Calculated properties

[DFT (r2SCAN)] monoclinic GaAuS2 (space group Cc): vibrational contribution to the free energy at 50 K = 36 meV atom⁻¹, vibrational contribution to the free energy at 100 K = 31 meV atom⁻¹, vibrational contribution to the free energy at 200 K = 10 meV atom⁻¹, vibrational contribution to the free energy at 298 K = -20 meV atom⁻¹, vibrational contribution to the free energy at 600 K = -155 meV atom⁻¹, vibrational contribution to the free energy at 1000 K = -393 meV atom⁻¹
[DFT (r2SCAN)] tetragonal MgSr2F6 (space group I4/mmm): energy above the ground-state hull = 66 meV atom⁻¹, E_coh = 5.21 eV/atom, calculated density = 4.36 g cm⁻³
[HSE06 + spin-orbit coupling] trigonal Zn7CaO8 (space group P3m1), electrons as charge carriers: Seebeck coefficient α for a doping density of 1e+18/cm³ at 300 K = -327 μV K⁻¹, Seebeck coefficient α for a doping density of 1e+19/cm³ at 300 K = -146 μV K⁻¹, Seebeck coefficient α for a doping density of 1e+20/cm³ at 300 K = -40 μV K⁻¹
[r2SCAN+rVV10] orthorhombic MnSr2As2 (space group Ibam): rms vibrational amplitude of As in the a direction at 298 K = 0.108 Å, u_rms(As) along b at 298 K = 0.098 Å, As c-axis RMS displacement at 298 K = 0.090 Å
[r2SCAN+U] rhombohedral InScMn2O6 (space group R3), absolute temperature 300 K: median mean free path of heat carriers = 60 nm, median group speed of heat-conducting phonon modes = 3.5 km s⁻¹, median heat-carrier lifetime = 13 ps
[DFT (r2SCAN)] hexagonal TiLa3Sb5 (space group P63/mcm): (1/ρ)(dρ/dT) at 300 K = 0.35 % per K, ρ(77 K) = 9.5 micro-ohm cm, ρ_wire (8 nm, 300 K, best of three axes) = 37 micro-ohm cm, current-weighted electron mean free path at 300 K = 8.6 nm, τ_Drude (300 K) = 11 fs, κe (Wiedemann–Franz, 300 K) = 15 W/m·K
[HSE06 + spin-orbit coupling] Ba3Ir(CN)3 (space group P63/m), holes: peak thermoelectric power factor per relaxation time at 300 K = 17 ×10¹⁰ W/(m K² s), peak thermoelectric power factor per relaxation time at 600 K = 26 ×10¹⁰ W/(m K² s), peak thermoelectric power factor per relaxation time at 900 K = 30 ×10¹⁰ W/(m K² s)
[DFT (r2SCAN)] orthorhombic Fe2La2S5 (space group Cmc21), absolute temperature 300 K: frequency ω at which the normalized cumulative κL of 100 nm grains reaches 50% = 49 1/cm, frequency ω at which the normalized cumulative κL of 100 nm grains reaches 90% = 159 1/cm
[DFT (r2SCAN)] rhombohedral SnNa8Si6O18 (space group R-3m): optical permittivity ε_opt = 2.54, ionic contribution to the dielectric constant = 6.46, refractive index (RI) = 1.59, birefringence Δn = 0.003, normal-incidence reflectance below the band gap = 0.052, αel = 32.1 Å³ per formula unit
[DFT (r2SCAN)] hexagonal OsScGe (space group P-62m): (1/ρ)(dρ/dT) at 300 K = 0.36 % per K, ρ(77 K) = 14 micro-ohm cm, ρ_wire (8 nm, 300 K, best of three axes) = 41 micro-ohm cm, current-weighted electron mean free path at 300 K = 4.2 nm, τ_Drude (300 K) = 8.1 fs, κe (Wiedemann–Franz, 300 K) = 7.9 W/m·K
[DFT (r2SCAN)] Be3Al2Si6O18 (space group P6/mcc), at 300 K: median mean free path of heat carriers = 140 nm, median group speed of heat-conducting phonon modes = 5.0 km s⁻¹, median heat-carrier lifetime = 22 ps
[r2SCAN+U and HSE06] Sr2MnTiO5 (space group Ima2): largest thickness-shear coupling k² = 9.1 %, largest effective transverse piezoelectric coefficient of a clamped film = 2.30 C/m2, energy harvesting figure of merit in the optimum orientation = 11.3 GPa
[DFT (r2SCAN)] Ga4SiO8 (space group C2/m), at 300 K: median velocity of phonons carrying heat along the worst-conducting direction = 2.9 km s⁻¹, median relaxation time of heat-carrying phonons along the lowest-κ direction = 12 ps
[DFT (r2SCAN)] K2Cd(CO3)2 (space group R-3m): highest phonon frequency ω_max = 1548 1/cm, highest zone-centre LO frequency = 1548 1/cm, centroid of the phonon DOS = 475 1/cm, Debye temp. (from avg. phonon frequency) = 911 K, largest phonon band gap = 355 1/cm, ZPE = 88.3 meV atom⁻¹
[r2SCAN+rVV10] monoclinic B2S2O9 (space group C2), absolute temperature 300 K: frequency ω at which the normalized cumulative κL of 100 nm grains reaches 50% = 136 1/cm, frequency ω at which the normalized cumulative κL of 100 nm grains reaches 90% = 407 1/cm
[DFT (r2SCAN)] rhombohedral SnIn4MgS8 (space group R3m), absolute temperature 300 K: median mean free path of heat carriers = 72 nm, median group speed of heat-conducting phonon modes = 2.3 km s⁻¹, median heat-carrier lifetime = 30 ps
[r2SCAN+rVV10] TlSmS2 (space group R-3m) (remark: 4f levels left out): energy above the ground-state hull = 0.0 meV atom⁻¹, calculated density = 6.48 g cm⁻³, formation energy per atom including spin-orbit coupling = -1.671 eV/atom
[DFT (r2SCAN)] monoclinic Ta2Nd2O7Cl2 (space group C2/m), absolute temperature 300 K: frequency below which phonons contribute 50% of κL = 67 1/cm, frequency below which phonons contribute 90% of κL = 223 1/cm
[DFT (r2SCAN)] monoclinic ZnMg5O6 (space group C2/m): first moment of the normalized magnesium partial phonon density of states = 347 1/cm, first moment of the normalized zinc partial phonon density of states = 183 1/cm, first moment of the normalized oxygen partial phonon density of states = 438 1/cm
[r2SCAN+rVV10] triclinic ScPS4 (space group P-1): rms vibrational amplitude of S in the a direction at 298 K = 0.107 Å, u_rms(S) along b at 298 K = 0.120 Å, S c-axis RMS displacement at 298 K = 0.131 Å
[HSE06 + spin-orbit coupling] trigonal AlCaSiH (space group P3m1), electrons as charge carriers: peak thermoelectric power factor per relaxation time at 300 K = 20 ×10¹⁰ W/(m K² s), peak thermoelectric power factor per relaxation time at 600 K = 47 ×10¹⁰ W/(m K² s), peak thermoelectric power factor per relaxation time at 900 K = 77 ×10¹⁰ W/(m K² s)
[DFT (r2SCAN)] thiospinel Cr4FeCuS8, absolute temperature 300 K: frequency ω at which the normalized cumulative κL of 100 nm grains reaches 50% = 81 1/cm, frequency ω at which the normalized cumulative κL of 100 nm grains reaches 90% = 174 1/cm
[DFT (r2SCAN)] monoclinic UCsO3Cl (space group P21/m): heat of formation = -2.94 eV/atom
[HSE06 + spin-orbit coupling] rhombohedral AlGaO2 (space group R-3m): electrical conductivity per relaxation time σ/τ of the undoped material at 300 K = 1.5 ×10¹⁸ per Ω m s, electrical conductivity per relaxation time σ/τ of the undoped material at 600 K = 8.1 ×10¹⁸ per Ω m s, electrical conductivity per relaxation time σ/τ of the undoped material at 900 K = 17 ×10¹⁸ per Ω m s